Simulation summary

Crystal  Symmetry  System  Method  Remark  Electron affinity [eV]
lead tin selenide Pb5Sn2Se7  #12  (001)-oriented surface, 9.5 Å thick layer  DFT-LDA  -  4.35
bismuth gallium selenide BiGaSe3  #11  (010)-oriented surface, 11.7 Å thick layer  DFT-LDA  -  4.27
(110) Si2CGe surface  #42  9.7 Å thick layer  DFT-LDA  -  4.61
strontium dithionate  #146  2D sheet, 3 monolayers  r2SCAN+D3(BJ)  doubtful  2.09